Calculated properties

## W(110) with one top-layer W atom replaced by I, I displaced from the lattice site after relaxation
RPBE on rescaled rev-vdW-DF2 geometries results
remark: the same calculation in rev-vdW-DF2 missed its lab check on pure metals
substitution energy of I for W (I referenced to gas-phase HI minus ½ H2, W to solid W): -0.68 eV
segregation energy relative to the equivalent site 4.4 Å below the surface (negative if this site is favored): -6.05 eV

## zincblende BP (space group F-43m), arsenic interstitial
HSE06 results
remark: a lower state may be missing; not converged with the cell's size; this method missed its lab check on levels
PL FWHM (300 K, hole capture, initial charge -1): 0.28 eV

## the gas-phase reaction Nb(OtBu)5 + H2O → Nb(OH)(OtBu)4 + tBuOH
transition-state theory on r2SCAN-D4//PBE0-D3(BJ) results
remark: not checked against measurements; the saddle lies below the separated products; the reactants first form a complex; the barrier from the reactants' complex may be much higher
log10 of the effective first-order rate constant in s⁻¹ for 100 Pa of coreactant at 200 °C: 4.0
log10 of the effective first-order rate constant in s⁻¹ for 100 Pa of coreactant at 300 °C: 3.6
log10 of the effective first-order rate constant in s⁻¹ for 100 Pa of coreactant at 400 °C: 3.3

## reaction MoCp(CO)2* → Mo(CO)2* + (Cp)* on Mo(110)
harmonic transition-state theory on r2SCAN+rVV10//rev-vdW-DF2 results
remark: the same calculation in rev-vdW-DF2 missed its lab check on barriers; a much lower path may exist; DFT didn't follow the whole path
log10(k_f/s⁻¹) at 200 °C: -5.3
log10(k_f/s⁻¹) at 300 °C: -2.1
log10(k_f/s⁻¹) at 400 °C: 0.1
log10 of the backward rate constant in site⁻¹ s⁻¹ at 300 °C and unit coverages: 3.2

## amorphous SiOCN with 11% H (modelled as Si40O40N18C10H14), reaction Si-N + HF → Si-F + H-N of one molecule with one Si-N bond, at one 1.73 Å bond picked for a low transition state, with the attacked Si bonded to 3 O and 1 N, and the leaving N to 1 H and 2 Si at angles of 116° and 116° to the bond
r2SCAN on r2SCAN+rVV10 geometries results
remark: the same calculation in r2SCAN+rVV10 missed its lab check on reaction energies; the glass is a bond-switching model
net reaction energy E_rxn (reference: molecule in vacuum and empty glass matrix, negative values favorable): -0.47 eV

## gaseous NbFCl, name: chlorofluoroniobium
r2SCAN-D4//ωB97X-D3(BJ) results
remark: not checked against measurements; a ground state's spin is unsure
EA_ad: 0.80 eV
VDE (anion): 0.85 eV

## AlNi (space group Pm-3m), [001]-oriented step edge on the (110) face, one-layer step without reconstruction, taken from a (320) vicinal with 10.1 Å terraces, most stable PBEsol edge at the centre of the chemical potential window, lowest coordination at Al (CN 8), 0.5 more Al per period along the step than bulk and terraces account for
PBEsol results
remark: the same calculation in r2SCAN+rVV10 missed its lab check
step energy per repeat unit at the midpoint of the pure-element chemical potential limits: 298 meV
formation energy per unit length of step edge (chemical potentials centered between the pure-element bounds): 103.9 meV/Å
step formation energy per period in the Ni-rich limit (μ_Ni of pure Ni): 637 meV
step formation energy per period in the Al-rich limit (μ_Al of pure Al): -42 meV

## gaseous NbMeCl4
PBE0-D3(BJ) results
electric dipole moment: 1.21 D
energy of the highest-lying occupied molecular orbital: -8.77 eV
calculated HOMO–LUMO gap: 4.98 eV
zero point energy: 107.4 kJ mol⁻¹
S°_298: 415 J/(mol K)
harmonic IR peak position of the most intense band: 399 cm-1

## amorphous InGaZnO4 of low density (4.75 g/cm³), In atom (with a share of the trapped electrons; neighbours O at 2.13, 2.20, 2.25 and 2.26 Å; nearest metal Zn at 2.61 Å; 2.6 Å from the defect) at interstitial H (charge -1; as a hydroxyl; nearest metals Zn at 2.3 Å, Ga at 2.3 Å, In at 2.6 Å, In at 2.8 Å and In at 2.8 Å)
r2SCAN ΔSCF results
remark: not checked against measurements; a learned potential made the glass; it may ionize in a larger cell; metals trap two of the electrons, and in HSE06 such forms are almost never as stable as charge +1; includes a lasting rearrangement of the glass; without the cell's charged background, about 0.2 eV higher per unit of positive charge
indium 3d core-level binding energy minus its mean value in the film without defects: -0.75 eV

## polar orthorhombic (Pca21) Hf0.5Zr0.5O2 with Si on 6.25% of the cation sites, (111) film at 0% biaxial strain, one quasi-random Hf15Zr15Si2O64 cell, single domain, axis 1 the long one and 3 along the polarization as counted from fluorite
LDA results
remark: not checked against measurements
piezoelectric tensor element e33: -1.62 C/m²
piezoelectric tensor element e31: -1.38 C/m²
piezoelectric tensor element e32: -1.45 C/m²
piezoelectric tensor element e15: -0.15 C/m²
piezoelectric tensor element e24: 1.15 C/m²

## α-AlF3(01-12) with one added AlF3 unit, reaction Al(NMe2)* + F* + HNMe2(g) → Al(NMe2)2* + HF(g) at the added Al atom (originally bonded to 5 F), 1.92 nm² cell
RPBE//r2SCAN+rVV10 results
remark: not checked against measurements
reaction energy of ligand uptake: 1.47 eV

## polar orthorhombic (Pca2_1) HfO2, Gd on 6.25% of cation sites, Ti on 3.12% of cation sites, compensating O vacancies on 1.56% of O sites, zero stress, one Hf29Gd2TiO63 special quasirandom structure (SQS)
r2SCAN+rVV10 results
mean Z* of Gd: 4.06 e
mean Z* of Hf: 5.19 e
mean Z* of Ti: 4.86 e
mean Z* of O: -2.60 e

## gaseous NiH(dmap), name: (1-dimethylamino-2-propoxo)hydridonickel
ωB97M-V//ωB97X-D3(BJ) results
remark: not checked against measurements
ionization energy (adiabatic): 8.01 eV
electron affinity at the fixed neutral geometry: 0.49 eV
EA_ad: 0.86 eV
VDE (anion): 1.02 eV

## SiO2/Si(001) interface, Si atom (bonded to 4 O at 1.61 to 1.63 Å; 3.0 Å from the defect's centre; 5.3 Å into the amorphous SiO2 from the interface) at a Si dangling bond (backed by three O) (charge 0; spin moment 1 μB; 3.1 Å into the amorphous SiO2 from the interface) in a stack
PBEsol ΔSCF on HSE06 geometries results
remark: atoms' shifts narrowly missed their lab check; one small model of the interface; the mean of any spin-split line; the frozen core made Si's shifts 12% too large in test molecules; includes this model's interface dipole
ΔE_B(Si 2p) referenced to the mean E_B inside the Si without the defect: 3.82 eV

## InCu4Mg (space group F-43m)
HSE06 results
remark: not checked against measurements
total Fermi surface area, summed over both spins: 38.5 Å⁻²
average Fermi velocity: 10.3 ×10⁵ m/s
g(E_F), electronic density of states per atom at the Fermi level: 0.381 states/(eV atom)

## gaseous Mo(CO)(PH3), name: carbonyl(phosphine)molybdenum
ωB97X-D3(BJ) results
remark: a ground state's spin is unsure; the neutral has a lower form
Mo–C distance: 1.863 Å
Mo–P distance: 2.316 Å
C–Mo–P angle: 78 degrees

## single Ne atom interacting with a perfect free-standing monolayer of 1H-WS2, activated complex for permeation
r2SCAN+rVV10 results
calculated HOMO–LUMO gap at the Γ point in a periodic sheet of 81 atoms: 1.04 eV

## NH2N* → NHN* + H* on Ni(111)
r2SCAN+rVV10//rev-vdW-DF2 results
remark: the same calculation in rev-vdW-DF2 missed its lab check
E_a from the adsorbed reactant: 1.11 eV

## wurtzite GaN (space group P6_3mc), substitutional calcium on the gallium site, spin magnetic moments of 1 and 0 μB in charge states 0 and -1, respectively
HSE06 results
remark: from an extrapolated curve; such values missed their lab check
relaxation energy in charge state 0, from the equilibrium geometry of charge state -1: 0.48 eV
Huang–Rhys factor in charge state 0, starting from the geometry of charge state -1: 13

## non-crystalline In-Ga oxide of metal composition In:Ga = 1:1, In atom (neighbours O at 2.11, 2.19, 2.21, 2.24, 2.28, 2.50 and 2.53 Å; nearest metal In at 3.10 Å; 5.0 Å from the defect) at an O vacancy holding two H (charge +1; as H2; the missing O was bonded to 1 In and 2 Ga; nearest metals Ga at 1.8 Å, In at 2.1 Å, Ga at 3.0 Å, Ga at 3.0 Å and Ga at 3.2 Å)
LAK on r2SCAN geometries results
remark: a learned potential made the glass; it may ionize in a larger cell; this form is never the stable one in HSE06
s-orbital spin population in the atom's PAW sphere: 0.006 electrons
atomic p spin population (PAW sphere): 0.002 electrons
d-projected spin population within the atomic PAW sphere: 0.000 electrons

## B-Ta2O5 (space group C2/c), magnesium interstitial, optimal growth conditions for doping, Mg at -2.29 eV on a chemical-potential scale where the pure element is 0
r2SCAN with HSE06 band edges results
remark: a lower state may be missing; not checked against measurements
E_form at the VBM (q = +2): -6.99 eV
defect formation energy E^f for a mid-gap Fermi level: -2.25 eV

## gaseous Ir(EtCp)2, name: bis(ethylcyclopentadienyl)iridium
ωB97X-D3(BJ) results
zero-point vibrational energy (ZPVE): 7.660 eV

## gas-phase ion-pair dissociation e⁻ + WCl2(OH) → WCl(OH)⁺ + Cl⁻ + e⁻
B2GP-PLYP-D3(BJ)//ωB97X-D3(BJ) results
remark: not checked against measurements
thermochemical threshold E_th(0 K): 8.23 eV

## NiCaGe (space group P4/nmm), r2SCAN lattice parameters and atomic positions
HSE06 + Boltzmann transport with a constant mean free path results
remark: not checked against measurements
transverse orbital magnetoresistance Δρ/ρ at Bλ = 100 T nm (averaged over three axes): 1.1 %
transverse orbital magnetoresistance Δρ/ρ at Bλ = 1000 T nm (averaged over three axes): 35 %
orbital magnetoresistance with field parallel to current (average of three axes, B times mean free path = 100 T nm): 0.52 %
orbital magnetoresistance with field parallel to current (average of three axes, B times mean free path = 1000 T nm): 13 %

## direct dissociation of SiC* to adsorbed C and adsorbed Si over Ru(0001)
harmonic transition-state theory on rev-vdW-DF2 results
remark: this method missed its lab check on barriers
log10(k_f/s⁻¹) at 200 °C: 8.9
log10(k_f/s⁻¹) at 300 °C: 9.6
log10(k_f/s⁻¹) at 400 °C: 10.0
log10 of the backward rate constant in site⁻¹ s⁻¹ at 300 °C and unit coverages: 7.2

## Si(100)-(2×1):H (one H on each dimer atom) after adsorbing 0.8 HCl per nm², 1.18 nm^2 surface supercell
RPBE//r2SCAN+rVV10 results
remark: a rebuilt layer, which a real surface needn't reach; r2SCAN+rVV10 missed its lab check on level shifts
shift of the vacuum level from the unmodified surface, relative to the potential deep in the slab: 0.20 eV

## Mo(CO)2(NO)(g) dissociating to Mo(CO)2(g) and NO(g)
ωB97M-V//ωB97X-D3(BJ) results
remark: not checked against measurements; unsure, as CCSD(T) disagrees; a ground state's spin is unsure
bond cleavage energy at 0 K: 2.45 eV

## C15 Laves phase Pd2Ba, r2SCAN lattice parameters and atomic positions
LAK results
ρ₀λ product (constant mean free path approximation): 58.8 ×10⁻¹⁶ Ω m²

## amorphous mixed oxide of indium, gallium and zinc in the atomic proportions 1:4:1, In atom (with a share of the trapped electrons; neighbours O at 2.13, 2.17, 2.20 and 2.63 Å; nearest metal In at 2.92 Å; 4.36 Å from the defect) at interstitial H (charge -1; as a hydroxyl; nearest metals Ga at 2.4 Å, Zn at 2.6 Å, In at 2.8 Å, In at 2.9 Å and Ga at 3.2 Å)
r2SCAN results
remark: a learned potential made the glass; metals trap two of the electrons, and in HSE06 such forms are almost never as stable as charge +1
change in s-orbital occupation in the atomic sphere relative to the same atom in the defect-free structure: 0.18

## 4H-SiC, substitutional fluorine on the carbon site, 4H phase, F displaced from the C h site on relaxation, +1 charge state, without scattering by free carriers, isotropic average
HSE06 (partly with r2SCAN force constants) + T-matrix and Boltzmann transport results
remark: the same calculation in r2SCAN missed its lab check on dopants that give free carriers; the defect's scattering is probably a little low; from a small supercell, whose images affect the defect strongly
phonon thermal conductivity at 300 K and a defect density of 1 × 10¹⁷ cm⁻³: 468 W/m-K
κ_lat(300 K) at a defect concentration of 1×10¹⁸ cm⁻³: 443 W/m-K
k_L (300 K, defect conc. 1e19 cm⁻³): 334 W/m-K
lattice thermal conductivity κ_L (300 K, 1e20 defects/cm³): 168 W/m-K

## isolated neutral N–Cr atom pair, state: lowest found, energy reference: free atoms
scalar-relativistic ωB97M-V results
remark: not checked against measurements
pair potential V(r) at r = 1.4 Å: -2.727 eV

## bare Cu(111), surface Cu atom (bonded to H and 9 Cu, and to Si of the adsorbate; level with the adsorbate-free surface's top heavy atom; one of 2 alike) beside intact adsorbed Si2H6, coverage 1.14 per nm²
r2SCAN+rVV10 results
remark: partly dissociated, with a bond stretched by over 18%; at best metastable, as a reacted form is lower
length of the Cu–H bond: 1.71 Å
shortest Cu–Cu bond length: 2.46 Å
length of the longest copper–copper bond: 2.66 Å
surface–adsorbate Cu–Si bond length: 2.31 Å